First-principles data

DFT (PBEsol) run on Sc2CoAl4Ge2 (space group I4/mmm), (100) surface, 6.0 Å film finished: surface formation energy = 1.58 J m⁻²